Simulation summary

1. Sr2Hg2PAs (P-6m2, #187): HSE06 hybrid DFT formation energy -0.59 eV/atom
2. BiSbSe2Te (Cm): DFT-LDA formation energy -0.25 eV/atom
3. Bi2AsSe2 (C2/m): r2SCAN meta-GGA formation energy -0.27 eV/atom
4. zinc blende boron nitride: r²SCAN+rVV10 formation energy -1.39 eV/atom [experimental value: formation enthalpy = -266.1 kJ/mol (cubic (c-BN), 298 K)]
5. Mg4La5Y3 (I4/mmm, #139): DFT-LDA (remark: doubtful: it includes the strain energy of another functional's geometry) formation energy -0.05 eV/atom
6. In4AlP5 (I-4m2, #119): GAM formation energy -0.05 eV/atom
7. calcium tungstate (CaWO4) (I41/a, #88): DFT-LDA formation energy -3.02 eV/atom [experimental value: formation enthalpy = -1645.2 kJ/mol (scheelite, 298.15 K)]
8. Sn5Ge4Si (R3m, #160): r²SCAN-L formation energy 0.12 eV/atom
9. strontium triarsenide (SrAs3) (C2/m, #12): MACE-MPA-0 (machine-learned potential) formation energy -0.56 eV/atom
10. Al2NP (Pmc21, #26): DFT (PBEsol) formation energy -0.87 eV/atom
11. SrLaNaSSe2 (Cmcm): vdW-DF-C09 (remark: doubtful: it includes the strain energy of another functional's geometry) formation energy -1.88 eV/atom
12. Mg4SSe2Te (R3m, #160): DFT (PBEsol) formation energy -1.14 eV/atom
13. AgSbSe3 (Cmcm, #63): mBEEF formation energy 0.01 eV/atom
14. SrCdH2O2F2 (Pm, #6): PBEsol+D3(BJ) (remark: doubtful: it includes the strain energy of another functional's geometry) formation energy -2.09 eV/atom
15. KMgAsCl6 (P312, #149): PET-MAD-S 1.6 (machine-learned potential) formation energy -1.58 eV/atom
16. Mn2CdGe (I4mm, #107): AM05 (remark: doubtful: it includes the strain energy of another functional's geometry) formation energy 0.06 eV/atom
17. W2Al2S5O3 (Imm2): rev-vdW-DF2 (remark: doubtful: it includes the strain energy of another functional's geometry) formation energy -1.37 eV/atom
18. La2PbTiO6 (R-3, #148): DFT-LDA (remark: doubtful: it includes the strain energy of another functional's geometry) formation energy -3.08 eV/atom
19. AgHg2InSe2S2 (Fmm2, #42): MACE-MPA-0+D3(BJ) (machine-learned potential) formation energy -0.31 eV/atom
20. Mg3Zr2 (R-3m, #166): r²SCAN+SOC formation energy 0.03 eV/atom
21. BaAs (C2/m, #12): DFT-LDA (remark: doubtful: it includes the strain energy of another functional's geometry) formation energy -1.05 eV/atom
22. InGaAl2Sb4 (Pmm2): PET-MAD-S 1.6 (machine-learned potential) formation energy -0.24 eV/atom
23. MgSc2O (R3m, #160): r²SCAN+rVV10 formation energy -1.59 eV/atom
24. RuCuAl2 (Fm-3m, #225): HSE06 hybrid DFT formation energy -0.53 eV/atom
25. WNi2Ag (P4/mmm): HSE06 hybrid DFT (remark: doubtful: it includes the strain energy of another functional's geometry) formation energy 0.24 eV/atom
26. CaPtN (P42/mmc, #131): DFT (PBEsol) formation energy -0.78 eV/atom
27. BaZnSnSi2 (I-4m2, #119): HSE06 hybrid DFT (remark: doubtful: it includes the strain energy of another functional's geometry) formation energy -0.15 eV/atom
28. CsAuC2 (P4/mmm): rev-vdW-DF2 formation energy 0.15 eV/atom
29. Hg7Se3Te4 (R3m, #160): PET-MAD-S 1.6 (machine-learned potential) formation energy -0.22 eV/atom
30. Ti2MoAu (P4/mmm, #123): PET-MAD-S 1.6 (machine-learned potential) formation energy -0.41 eV/atom
31. AgAuCuVTe4 (P222): DFT-LDA (remark: doubtful: it includes the strain energy of another functional's geometry) formation energy -0.12 eV/atom
32. Sc3CoAl3Si2 (P-62m, #189): r²SCAN+rVV10 formation energy -0.76 eV/atom